Simulation summary

Compound	Space group	experiment	Method	Remark	Formation energy per atom [eV/atom]
ZrSiC2	P3m1	-	r²SCAN	doubtful: it includes the strain energy of another functional's geometry	-0.2
TiSiN2O	Cc	-	revPBE	doubtful: it includes the strain energy of another functional's geometry	-1.5
B20 RuGe	-	-	PBEsol	-	-0.3
W3TiSi5	Cm	-	r2SCAN+rVV10	doubtful: it includes the strain energy of another functional's geometry	-0.3
YAlN2	R-3m	-	rev-vdW-DF2	-	-1.5
MgSnSb2	Ima2	-	LAK	doubtful: it includes the strain energy of another functional's geometry	0.1
MgCd3Zn2O6	P3m1	-	MACE-MPA-0 (machine-learned potential)	-	-1.5
NaAlH4	P42/nmc	NaAlH4 (I41/a): formation enthalpy -115.5 kJ/mol (298 K)	AM05	-	0.0
SrBaTi2O6	Amm2	-	vdW-DF-cx	-	-3.5
Be3MgO4	I-42m	-	r²SCAN	-	-2.8
TaTiC2	P4/mmm	-	LDA	-	-0.9
ordered Ge1.5Si0.5C	P3m1	-	TPSS	doubtful: it includes the strain energy of another functional's geometry	0.3
SrZrO3	Amm2	SrZrO3 (Pnma): formation enthalpy -422.6 kcal/mol (298 K)	SevenNet-l3i5+D3(BJ) (machine-learned potential)	-	-3.3
WMoP2As2	Cm	-	TPSS	doubtful: it includes the strain energy of another functional's geometry	-0.3
L11 PtCu	R-3m	-	PBEsol	-	-0.1
In4GaAl3N8	Cm	-	PET-MAD-S 1.6 (machine-learned potential)	-	-0.7
ZrNbSe2Te2	P2/m	-	r2SCAN+SOC	doubtful: it includes the strain energy of another functional's geometry	-0.9
Pb2HfTiO6	R3m	-	r²SCAN	doubtful: it includes the strain energy of another functional's geometry	-2.6
Y3Sc4AlN8	Pmmm	-	PET-OMat-S (machine-learned potential)	-	-1.7
InBNP	Pmm2	-	PET-OMat-S (machine-learned potential)	doubtful: it includes the strain energy of another functional's geometry	0.6
Pb2ScTaO6	P4/mmm	-	PBE	doubtful: it includes the strain energy of another functional's geometry	-2.3
K2WCl6	Fm-3m	formation enthalpy -1380 kJ/mol, or -1.589 eV/atom (single crystal, 298 K)	LDA	-	-1.5
ordered HgS0.5Se0.5	P3m1	-	MS2	doubtful: it includes the strain energy of another functional's geometry	-0.1
LiNbCl6	R-3	-	PBEsol	-	-1.5